Simulation summary

GST124 (R3m, No. 160), freestanding sheet, 2 layers thick | rev-vdW-DF2 (remark: doubtful) | work function 4.39 eV
ThCr2Si2-type SrCo2P2 (I4/mmm), (101) surface, 10.6 Å film | DFT (PBEsol) | avg. NN distance r_NN 2.338 Å | vertical distance between the film's topmost and bottommost nuclei 9.613 Å | closest atom–atom distance 2.100 Å
Ge7Si3 (Imm2, No. 44) | DFT (PBEsol) | a-axis length 3.970 Å | unit cell dimension b 19.81 Å | lattice parameter c 5.601 Å
Ag2CeYSe4 (C2/m, No. 12) | DFT (PBEsol) | closest atom–atom distance 2.779 Å
Ge3Sn (P-3m1, No. 164), point defect Mn(Sn), site fraction 1/8 | DFT (PBEsol) | a-axis length 4.112 Å | lattice parameter c 13.77 Å | mean dopant-site bond length (CN = 4) 2.453 Å | ΔV_atom/V_atom -1.998 %
Hf3SnSe2S6, neutral Se-on-S antisite (next to 2 Hf and 1 Sn) in a sheet, 36-atom cell, from the pure elements | DFT (PBEsol) | defect formation energy 0.32 eV
SrCdGeTe4, thin (100)-oriented layer, film thickness ~13 Å, plane indexed on the ordered lattice, Se replacing the outermost Te atoms | DFT (PBE) | avg. NN distance r_NN 2.705 Å | out-of-plane distance between the outermost atoms 11.00 Å | substituent–host nearest-neighbor distance in the film 2.397 Å
Ti4PdPt3SnSi3 (R3m, No. 160) | PET-OMAD-S (machine-learned potential) | arithmetic mean of the Voigt and Reuss shear moduli 64.24 GPa | VRH Young's modulus 169.8 GPa | frequency of the highest optical mode at Γ in the computed cell 357.5 cm⁻¹ | ΔH_mix relative to Ti4PdPt3Sn4 (P-43m) and Ti4PdPt3Si4 (P-43m) 17.15 meV per atom | ν_VRH 0.321 | longitudinal sound velocity v_l (polycrystalline) 5.292 km s⁻¹
LaPd2Al2(100) (P4/nmm, No. 129), 8.8 Å thick layer | DFT (PBE) | work function 3.76 eV
MnPt2Ni9 (P2/m, No. 10), point defect Cu(Pt), site fraction 1/4 | DFT (PBEsol) | substitutional energy 0.36 eV
ScInYN3 (P-3m1, No. 164) | DFT (PBE) | a-axis length 3.346 Å | lattice parameter c 16.19 Å
zirconium disilicide (Fddd, No. 70), point defect N(i)^×, Si-rich limit, 36-atom supercell | DFT (LDA) (remark: doubtful: it includes the strain energy of another functional's geometry) | defect formation energy -0.76 eV
Al2AsP(010) (Pmc21, No. 26), 13.6 Å thick layer | DFT (r2SCAN) | EA 3.96 eV
SnGe6Si (P3m1, No. 156), point defect Ga(Si), site fraction 1/4 | MS2 (remark: doubtful) | N(E) within ~0.4 eV of E_F 0.096 states/eV per atom
delafossite CuInO2 (R-3m), (11-20) surface, 8.4 Å film | DFT (PBE) | ionisation energy 4.59 eV
Pb3ZrTi2O9 (P4mm, No. 99), point defect V(Ti)^× (site 2 of 2), vs. pure elements, 30 atoms/cell | DFT (LDA) (remark: doubtful: it includes the strain energy of another functional's geometry) | defect formation energy 12.21 eV
titanium nitride(110), 7.5 Å thick layer | DFT (LDA) | work function 3.35 eV; vs expt.: TiN (Fm-3m): work function 4.7 eV
Cd8S4TeSe3 (P3m1, No. 156) | PET-OMAD-S (machine-learned potential) | bulk elastic modulus 53 GPa
La3Ac (Pm-3m, No. 221) | DFT (PBEsol) | N(E) within ~0.4 eV of E_F 1.648 states/eV per atom | frequency of the highest optical mode at Γ in the computed cell 100.5 cm⁻¹ | ΔH_mix from the Fm-3m end members Ac and La 5.352 meV per atom
Sn2GeSe6 (C2/m, No. 12), freestanding sheet, 2 layers thick | SCAN | electron effective mass 0.32 mₑ
Li2Y (Fd-3m), neutral Li-on-Y antisite, 24-atom cell | DFT (LDA) | mean radial shift ⟨Δr⟩ of the defect's first neighbours (negative if inward) 0.002 Å | maximum atomic displacement in the host lattice 0.086 Å
PdNiGe2 (Pmn21), (100) surface, 7.0 Å film | DFT (PBE) | N(E) within ~0.2 eV of E_F 0.461 states/eV per atom
GeSiO4(100) (Cmmm, No. 65), 15.3 Å thick layer | TPSS | calculated smallest valence-to-conduction band gap at the same k-point 3.137 eV
B1 hafnium nitride(001), 6.7 Å thick layer | DFT (PBEsol) | surface energy per unit area 1.72 J/m2